First-principles data

Crystal  Symmetry  Functional  Result
La₅MgTe₈ (lanthanum magnesium telluride)  I4̄  r²SCAN+rVV10  mean atomic volume 31.9 Å³/atom
KPb2AcCl8  Pmmm  r²SCAN shifted to the HSE06 gap with spin–orbit coupling  static index of refraction (electronic only) 1.93; optical dielectric constant 3.72; n at 589 nm 1.99; long-wavelength refractive-index anisotropy 0.006; birefringence Δn at 589 nm 0.006; reciprocal dispersive power 22